DFT results

We ran vdW-DF2 on Ru2CoNiAl4 (Immm) and found that its heat of formation is -0.69 eV per atom.
When AgCo (R$\bar{3}$m) ((0001) plane strained biaxially by -0.8%) is calculated with r²SCAN, the D(E) averaged from about 0.2 eV below to about 0.2 eV above E$_F$ is 0.487 states/eV per atom, the average v$_F$ is 5.771 10⁵ m/s, the degree of spin polarisation around E$_F$ is -48.28 %, the largest on-site spin moment is 2.051 μ_B, the orbital magnetic moment of the most magnetic element is 0.100 μ_B and the energy difference ΔE with respect to the unstrained lattice is 1.991 meV/atom.
We ran PBEsol on Al$_2$Cu$_2$ZnTe$_6$ (P1) and found that its D(E) averaged from about 0.4 eV below to about 0.4 eV above E$_F$ is 0.429 states/eV per atom.
When C10H8N2S2 (P21/c) (at 3 GPa) is calculated with GW (G0W0@r²SCAN), the calculated bandgap energy is 4.26 eV.
We ran r²SCAN on V$_5$Hf (Cmmm) (remark: without LO-TO splitting) and found that its highest-frequency Γ mode without LO–TO splitting is 261 cm⁻¹.
When SrV2O4 (Cmcm) (on the lattice of CaV2O4) is calculated with PBEsol+DMFT, the largest lasting magnetic moment of any d shell in the paramagnetic regime is 0.804 μ_B, the largest equal-time local magnetic moment of any d shell is 1.767 μ_B and the quasiparticle mass renormalisation is 2.295.
When ThSi2-type YSi$_2$ (I4$_1$/amd) ((001) plane strained biaxially by +2.4%) is calculated with r²SCAN-L, the D(E) averaged from about 0.2 eV below to about 0.2 eV above E$_F$ is 0.466 states/eV per atom, the energy difference ΔE with respect to the unstrained lattice is 4.025 meV/atom and the mean in-plane normal stress in the tension-positive convention is 0.579 GPa.
We ran WC on SnHgAs$_2$ (Cm) (remark: doubtful) and found that its D(E) averaged from about 0.4 eV below to about 0.4 eV above E$_F$ is 0.195 states/eV per atom.